Within r2SCAN meta-GGA, tetragonal AcMg4Pd2 [P42/mnm, No. 136] is found to have a magnetic moment of 0.00 μB/atom.
tetragonal Ba16YZr7O32 [P4/mmm, No. 123] was studied in r2SCAN meta-GGA (remark: the magnetic order is undecided), where its magnetic moment equals 0.02 μB/atom.
Within HSEsol, triclinic Sc23MoSe24S24 [P1, No. 1] (remark: the magnetic order is undecided) is found to have a magnetic moment of 0.04 μB/atom.
Within r²SCAN+rVV10, tetragonal CaLaAlO4 [I4mm, No. 107] is found to have a magnetic moment of 0.00 μB/atom.
Y4ThN4 [I4/m] was studied in r2SCAN meta-GGA, where its magnetic moment equals 0.00 μB/atom.
Within r²SCANh, triclinic Li3CuNb8O22 [P1, No. 1] is found to have a magnetic moment of 0.00 μB/atom.
Within r²SCAN+rVV10, monoclinic RbAsCl4 [P21/c, No. 14] is found to have a magnetic moment of 0.00 μB/atom.
SbAsTeSe2 [R3m] was studied in r²SCAN+D4, where its magnetic moment equals 0.00 μB/atom.
Al27AsP26 [F-43m] was studied in B3LYP, where its magnetic moment equals 0.00 μB/atom.
Within r2SCAN meta-GGA, tetragonal TaW8 [I4/mmm, No. 139] is found to have a magnetic moment of 0.00 μB/atom.
monoclinic RbCuTe2 [P21/c, No. 14] was studied in r²SCAN+rVV10, where its magnetic moment equals 0.00 μB/atom.
monoclinic CoGa8Sn7F40 [C2, No. 5] was studied in r2SCAN meta-GGA (remark: the magnetic order is undecided), where its magnetic moment equals 0.05 μB/atom.
Within r2SCAN meta-GGA, orthorhombic Ho2IrGe [Amm2, No. 38] (remark: 4f moments left out) is found to have a magnetic moment of 0.00 μB/atom.
Within r2SCAN meta-GGA, orthorhombic La2TiN3 [Immm, No. 71] is found to have a magnetic moment of 0.00 μB/atom.
Within r2SCAN meta-GGA, Pt4AlGe3 [Cm] is found to have a magnetic moment of 0.00 μB/atom.
Within r²SCANh, fergusonite YNbO4 [C2/c] is found to have a magnetic moment of 0.00 μB/atom.
Within r2SCAN meta-GGA, rhombohedral Ti8C4N [R-3m, No. 166] is found to have a magnetic moment of 0.00 μB/atom.
RbK15Bi8Cl40 [P1] was studied in HSEsol, where its magnetic moment equals 0.00 μB/atom.
Within r2SCAN meta-GGA, scheelite-type silver pertechnetate is found to have a magnetic moment of 0.00 μB/atom.
Within r²SCAN+rVV10, tetragonal NbV3O10 [P-4m2, No. 115] is found to have a magnetic moment of 0.00 μB/atom.
Within HSE06 hybrid DFT, Ca23NiGe4O32 [Cmmm] (remark: the magnetic order is undecided) is found to have a magnetic moment of 0.03 μB/atom.
orthorhombic SrZn4 [Cmcm, No. 63] was studied in r2SCAN meta-GGA, where its magnetic moment equals 0.00 μB/atom.
wolframite-type indium vanadate was studied in r2SCAN meta-GGA, where its magnetic moment equals 0.00 μB/atom.
tetragonal Zr3Ge [P42/n, No. 86] was studied in r2SCAN meta-GGA, where its magnetic moment equals 0.00 μB/atom.
Within optB86b-vdW, orthorhombic LiHgAsO4 [Pnma, No. 62] is found to have a magnetic moment of 0.00 μB/atom.
triclinic PdIn24As7Se24 [P1, No. 1] was studied in r²SCAN+rVV10 (remark: the magnetic order is undecided), where its magnetic moment equals 0.02 μB/atom.
Within r2SCAN meta-GGA, tetragonal Ba5Bi2O2 [P4/mmm, No. 123] is found to have a magnetic moment of 0.00 μB/atom.
rhombohedral Sr2PdGa [R3m, No. 160] was studied in optB86b-vdW, where its magnetic moment equals 0.00 μB/atom.
(NH4)8Si(TeBr6)3Br6 [Pm-3m] was studied in HSE06+D3, where its magnetic moment equals 0.00 μB/atom.
triclinic Ag2Te4O11 [P-1, No. 2] was studied in HSE06 hybrid DFT, where its magnetic moment equals 0.00 μB/atom.
Within r²SCAN+rVV10, rhombohedral Sc2AsTe [R-3m, No. 166] is found to have a magnetic moment of 0.00 μB/atom.
Cd8Si8Sb15S [C2] was studied in r2SCAN meta-GGA, where its magnetic moment equals 0.00 μB/atom.